GGA-PBEsol predicts that a (110)-oriented film of FeNi (approx. thickness: 9 Å, orientation: {100} (parent cubic basis), substitution: Cu for outermost Fe) has a work function Φ of 4.80 eV. optB88-vdW predicts that a neutral aluminum vacancy defect (Vac$_{Al}$) in AlIn$_2$P$_3$ [C222$_1$, orthorhombic] (supercell size: 24 atoms, reference: pure elements) (remark: doubtful: it includes the strain energy of another functional's geometry) has a formation energy E$_f$ of 4.70 eV. r2SCAN+rVV10 gives Cr$_2$ZrBa$_3$O$_9$ [P$\bar{3}$m1, trigonal] a N(E) within ~0.4 eV of E$_F$ of 0.352 states/eV per atom, a spin polarisation in the vicinity of the Fermi level of 99.97 % and a largest on-site spin moment of 1.878 μ_B. GGA-PBEsol predicts that In$_4$Cu [P4/nbm, tetragonal] has a formation energy of 0.02 eV atom⁻¹. HISS predicts that Al$_5$PtRh$_4$ (1 1 0) [P4/mmm, tetragonal] (t$_{film}$ = 8.3 Å) has a work function Φ of 4.77 eV. rMS-RPBEl predicts that neutral lithium in an interstitial position (Li$_{i}$) in In$_6$As$_5$Sb [P$\bar{1}$, triclinic] (24-atom supercell) has a N(E) within ~0.4 eV of E$_F$ of 0.417 states/eV per atom. r2SCAN+SOC predicts that the (10-11) surface of Ta2W2Mo [R-3m] (11.3 Å film) has a surface energy σ of 3.72 J/m². GGA-PBEsol gives Ta$_2$Si$_3$C$_5$ [Cm, monoclinic] a formation energy of 0.07 eV atom⁻¹. LDA predicts that a neutral nickel vacancy defect (Va$_{Ni}$) in ZnNi$_2$V [P4/mmm, tetragonal] (32-atom supercell) has a N(E) within ~0.4 eV of E$_F$ of 0.750 states/eV per atom. r²SCAN gives ordered Mg$_{0.5}$Cd$_{0.5}$HfTiO$_5$ [Cm, monoclinic] an onset of the high-absorption region (α ≥ 10/μm) of 3.890 eV, a power reflection coefficient at 589 nm of 13.57 %, a refractive index at 589 nm of 2.167, an optical extinction coefficient at a wavelength of 589 nm of 0.000, a refractive index at 193 nm of 2.481 and an optical extinction coefficient at a wavelength of 193 nm of 0.927. GGA-PBEsol gives Sc$_5$GeS$_5$ (1 0 0) [C2/m, monoclinic] (t$_{film}$ = 11.0 Å) a surface energy σ of 1.61 J/m². HSE gives IrScY (0 0 1) [Pnma, orthorhombic] (t$_{film}$ = 17.1 Å) a N(E) within ~0.2 eV of E$_F$ of 0.645 states/eV per atom. HSE predicts that half-Heusler RhScTe has a computed widest band gap in the vicinity of the Fermi level of 1.088 eV and a computed occupied-unoccupied gap of 1.088 eV. SCAN+rVV10 predicts that InCuPd$_2$ [P3m1, trigonal] has a N(E) within ~0.2 eV of E$_F$ of 0.441 states/eV per atom and an avg. Fermi velocity v$_F$ of 5.830 10⁵ m/s. PBEsol+DMFT predicts that CoFe$_3$Mn (0 1 0) [Cm, monoclinic] (t$_{film}$ = 3.9 Å) has a computed E$_{gap}$ of 0.00 eV. r²SCAN gives Ir$_4$BaGe$_6$ (0 0 1) [I$\bar{4}$2m, tetragonal] (t$_{film}$ = 4.5 Å) a surface energy σ of 1.27 J/m². HSEsol gives Pt$_4$TiS$_3$Se$_7$ [P3m1, trigonal] a N(E) within ~0.4 eV of E$_F$ of 0.115 states/eV per atom. HISS predicts that a (001)-oriented film of Rh$_3$Ti$_2$ (with a thickness of about 8 Å) has a work function Φ of 4.16 eV. GGA-PBEsol predicts that platinum incorporated on the nickel sublattice (Pt$_{Ni}$) (site 1 of 3) in Ni$_3$Fe$_3$Mn [R3m, rhombohedral] (Pt doping level: 8.33%) (remark: doubtful) has a N(E) within ~0.4 eV of E$_F$ of 1.404 states/eV per atom, a spin polarisation in the vicinity of the Fermi level of -18.45 %, a total spin moment m$_s$ of the cell of 20.97 μ_B and a largest on-site spin moment of 2.323 μ_B. TPSS predicts that S substituting for Cl (site 2 of 3) in AgCl [R3m] (1 in 12) (remark: doubtful: the moment doesn't fit the electron count, so bands are partly filled on this k-mesh) has a total spin moment m$_s$ of the cell of 0.841 μ_B and a largest on-site spin moment of 0.184 μ_B. r²SCAN gives a neutral tantalum vacancy defect (Vac$_{Ta}$) (site 3 of 3) in MoTa$_3$ [P$\bar{1}$, triclinic] (32-atom supercell) (remark: doubtful: the result may have an error that comes from the set-up or the analysis) a mean radial shift ⟨Δr⟩ of the defect's first neighbours (negative if inward) of -0.042 Å. r²SCAN predicts that UPAs (1 0 0) [P4/nmm, tetragonal] (t$_{film}$ = 3.8 Å) has a largest on-site spin moment of 0.008 μ_B. r²SCAN gives lead incorporated on the gallium sublattice (Pb$_{Ga}$) (site 2 of 4) in Ga$_4$In$_2$P$_5$As [P3m1, trigonal] (Pb doping level: 6.25%) a cell parameter a of 4.017 Å, a c-axis lattice parameter of 19.69 Å, an average distance from the impurity site to the 4 nearest atoms of 2.681 Å and a ΔV$_{atom}$/V$_{atom}$ of 2.071 %. optB88-vdW gives neutral antisite tin on the selenium sublattice (Sn$_{Se}$) (next to 1 Pd and 2 Sn) in SnPdSe$_4$ [C2/m, monoclinic] (36-atom supercell) a computed occupied-unoccupied gap of 0.000 eV.